{"formula": "vacancy-compensated Ho-doped Pca2₁ Hf0.5Zr0.5O2, Ho on 6.25% of cation sites and vacancies on 1.56% of O sites", "case": "unstressed, a single quasi-random Hf15Zr15Ho2O63 supercell, uniform P reversal in which polar and spacer layers trade places", "xc": "DFT-PBEsol", "remark": "not checked against measurements", "ΔEsw (switching barrier) [meV per formula unit]": 46.3, "energy difference between the reversed and initial states at fixed dopant positions [meV per formula unit]": 16.5, "switched charge density along c divided by two (Ps) [μC cm⁻²]": 49.1}
{"formula": "reaction Co(acac)2* → Co(acac)* + acac* on Al/Co-terminated CoAl(110)", "case": "acac: acetylacetonate", "xc": "RPBE//rev-vdW-DF2", "remark": "this method puts whole depositions too far uphill; the program warned about an electronic state", "reaction energy E_rxn, non-interacting separate adsorbates [eV]": -0.63}
{"formula": "gaseous NbF5(OMe2)", "case": "name: (dimethyl ether)pentafluoroniobium", "xc": "G0W0@ωB97X-D3(BJ)//ωB97X-D3(BJ)", "remark": "not checked against measurements", "ionization energy of occupied level 13, counted from the highest, degenerate levels grouped [eV]": 17.3, "ionization energy of occupied level 14, counted from the highest, degenerate levels grouped [eV]": 17.9, "ionization energy of occupied level 15, counted from the highest, degenerate levels grouped [eV]": 17.9, "ionization energy of occupied level 16, counted from the highest, degenerate levels grouped [eV]": 18.4, "ionization energy of occupied level 17, counted from the highest, degenerate levels grouped [eV]": 22.8, "ionization energy of occupied level 18, counted from the highest, degenerate levels grouped [eV]": 24.9}
{"formula": "homogeneous gas-phase protolytic reaction between RhF6 and CH3CH2OH producing Rh(CH3CH2O)F5 and HF", "xc": "transition-state theory with Eckart tunneling on PBE0-D3(BJ)//ωB97X-D3(BJ)", "remark": "the same calculation in ωB97M-V missed its lab check on rates; in ωB97M-V at 300 °C it's limited by collisions, so only an upper bound; needs a change of spin, so may be far slower; overstated, as the saddle lies below the reactants", "base-10 logarithm of the bimolecular rate constant in cm³/(molecule·s) at 100 °C for the quartet pathway in the high-pressure limit": -9.5, "base-10 logarithm of the bimolecular rate constant in cm³/(molecule·s) at 200 °C for the quartet pathway in the high-pressure limit": -9.7, "base-10 logarithm of the bimolecular rate constant in cm³/(molecule·s) at 300 °C for the quartet pathway in the high-pressure limit": -10.0, "base-10 logarithm of the bimolecular rate constant in cm³/(molecule·s) at 400 °C for the quartet pathway in the high-pressure limit": -10.3}
{"formula": "amorphous oxide with a metal composition of In:Ga:Zn = 3:2:1", "case": "O atom (bonded to 1 In and 2 Ga; 2.78 Å from the defect) at an O vacancy holding two H (charge 0; as two H on metals; the missing O was bonded to 2 In and 2 Ga; nearest metals Ga at 1.6 Å, Ga at 1.9 Å, In at 2.9 Å, In at 3.4 Å and In at 3.5 Å)", "xc": "DFT-r2SCAN", "remark": "such values missed their lab check; a learned potential made the glass; includes a lasting rearrangement of the glass", "oxygen-17 quadrupolar coupling C_Q [MHz]": 4.47, "asymmetry ηQ of the quadrupole coupling tensor": 0.62}
{"formula": "aqueous, acetic acid-promoted hydrolysis of the Si–N linkage of the silicon nitride cluster Si(NHSiH3)2(OH)–NHSiH3", "case": "3 additional explicit H₂O, etchant at 1 mol L⁻¹, associative reaction path", "xc": "ωB97M-V/C-PCM//B3LYP-D4", "remark": "this method missed its lab check", "free energy of the pre-reaction complex with respect to the isolated reactants at 25 °C [kJ mol⁻¹]": 21.5, "G_rel of the Si–O bond-forming, H-transfer transition state TS1 (25 °C, zero at separated reactants) [kJ mol⁻¹]": 70.1, "ΔG(INT) vs. separated reactants (adduct, 25 °C) [kJ mol⁻¹]": 34.1, "free energy of the product complex with respect to the isolated reactants at 25 °C [kJ mol⁻¹]": -0.4}
{"formula": "ZnInGaO4", "sg": "R3m", "case": "Ce on Zn's site, ordered model, charge +2, no free-carrier scattering, 1e20 defects/cm³", "xc": "PBEsol (partly with r2SCAN force constants) + T-matrix and Boltzmann transport", "remark": "the same calculation in r2SCAN missed its lab check on dopants that give free carriers; the real, disordered material conducts heat much less well", "average phonon-defect relaxation rate 1/τ at 0.5 THz, mass mismatch only [ns⁻¹]": 0.0080, "average phonon-defect relaxation rate 1/τ at 1 THz, mass mismatch only [ns⁻¹]": 0.16, "average phonon-defect relaxation rate 1/τ at 1.5 THz, mass mismatch only [ns⁻¹]": 1.3, "average phonon-defect relaxation rate 1/τ at 2 THz, mass mismatch only [ns⁻¹]": 11, "average phonon-defect relaxation rate 1/τ at 3 THz, mass mismatch only [ns⁻¹]": 47, "average phonon-defect relaxation rate 1/τ at 4 THz, mass mismatch only [ns⁻¹]": 32}
{"formula": "HF-modified β-Si3N4(0001) (6.0 NH2 and 6.0 NH per nm², plus 1.3 added HF per nm²)", "case": "recoil ejection of H from the surface, kick along the outward normal to the H atom and not to its ligands, which has 1 H-F bond to the surface or its ligands and lies 1.54 Å below the highest atom, 1.50 nm² cell at 0 K", "xc": "r2SCAN molecular dynamics", "remark": "not checked against measurements", "estimated residual outward kinetic energy of H after escape, for a recoil energy of 7.174 eV [eV]": 0.48, "estimated residual outward kinetic energy of H after escape, for a recoil energy of 7.888 eV [eV]": 1.57}
{"formula": "Sb-site-doped InSb (F-43m) with 4.5×10²⁰ Sn atoms per cm³ (3.12% of that sublattice)", "case": "periodic dopant array, charge state q = 0, cell fixed to the undoped r2SCAN+rVV10 lattice, no SOC", "xc": "LAK on r2SCAN geometries", "remark": "the same calculation in HSE06 missed its lab check", "theoretical hole-induced band gap change in the pristine host (jellium model, equal carrier density) [eV]": -0.002, "optical band gap widening (undoped host, same hole concentration, jellium background) [eV]": 0.397, "Drude effective mass of the pure host with as many valence-band holes on a homogeneous negative background [m_0]": 0.381, "bare plasma frequency ωp of the pristine host at equal hole density in a uniform neutralising background [eV]": 1.28}
{"formula": "a free-standing (-111) film of 5 cation layers cut from monoclinic (P21/c) HfO2", "case": "with 1 HF taken up on each face per 44 Å² cell", "xc": "r2SCAN+rVV10", "remark": "not checked against measurements", "interlayer separation Δz between cation planes 1 and 2 (plane 1 at the surface, two-face average) [Å]": 3.118, "interlayer separation Δz between cation planes 2 and 3 (plane 1 at the surface, two-face average) [Å]": 3.135}
{"formula": "bulk iron", "sg": "Im-3m", "case": "etch reaction Fe(s) + 2 Hhfac(g) → Fe(hfac)2(g) + H2(g)", "xc": "RPBE//r2SCAN+rVV10", "remark": "only r2SCAN+rVV10 has a lab check's verdict", "overall energy of reaction per atom etched [eV]": 0.05}
{"formula": "•N≡Al2Ga dangling bond with an added F, near the interface of SiO2 on polar-face Al0.25Ga0.75N", "case": "in the Al0.25Ga0.75N, 1.0 Å away from interface 2 with SiO2, nitrogen face (000-1)", "xc": "HISS", "remark": "one site in one model; shallow levels aren't counted; a lower structure may be missing; the passivant doesn't stay bonded at the defect; the defect moves or rebonds away from this site", "preferred charge state in the p-type limit (Fermi level at the Al0.25Ga0.75N VBM) [e]": 0.00, "q(EF = E_CBM), Al0.25Ga0.75N [e]": -2}
{"formula": "grain-boundary diffusion of Sc along the (11-21)[1-100] symmetric tilt boundary of hcp Ru", "xc": "DFT-r2SCAN", "remark": "this method missed its lab check", "Em(Sc_Ru–V_Ru) along [1-100] [eV]": 1.89, "Em(Sc_Ru–V_Ru) along [11-2-6] [eV]": 1.89}
{"formula": "amorphous oxide with a metal composition of In:Ga:Zn = 5:1:6", "case": "O atom (bonded to 1 In and 2 Zn; to 2 In and 2 Zn without the defect; 3.75 Å from the defect) at interstitial H (charge -1; as a hydroxyl; nearest metals Zn at 2.4 Å, Zn at 2.4 Å, In at 2.6 Å, In at 2.7 Å and Ga at 3.1 Å)", "xc": "LAK on r2SCAN geometries", "remark": "such values missed their lab check; a learned potential made the glass; it may ionize in a larger cell; metals trap two of the electrons, and in HSE06 such forms are almost never as stable as charge +1", "oxygen-17 quadrupolar coupling C_Q [MHz]": 4.13}
{"formula": "aqueous conversion of [Fe(C4H2O4)(H2O)4]⁺ (octahedral, sextet, ligand bound by 2 carboxyl O) to [Fe(C4H3O4)(OH)(H2O)4]⁺ (octahedral, sextet, ligand bound by 1 carboxyl O, protonated at carboxyl O)", "case": "balanced by liquid water; ligand, in any protonation state: maleate", "xc": "PBE0-D3(BJ)/SMD//B3LYP-D4 with no outer waters", "remark": "not checked against measurements", "ΔG⦵ at 25 °C [kJ mol⁻¹]": 5.7}
{"formula": "a-Al2O3 (7.2 OH/nm²)", "case": "C atom (in a molecule with no bond to the surface; bonded to 2 H, C and Ru; one of 2 alike) of intact adsorbed (2,4-dimethylpentadienyl)(ethylcyclopentadienyl)ruthenium, adsorbed at a surface density of 0.90 × 10¹⁴ per cm²", "xc": "HSE06 ΔSCF on r2SCAN+rVV10 geometries", "remark": "not checked against measurements; one small patch, and a learned potential made the glass; the surface is metastable, as it has a lower form", "core-level C 1s binding-energy shift (relative to C bonded to 2 H, C and Ru in gaseous Ru(EtCp)(dmpd)) [eV]": -0.23}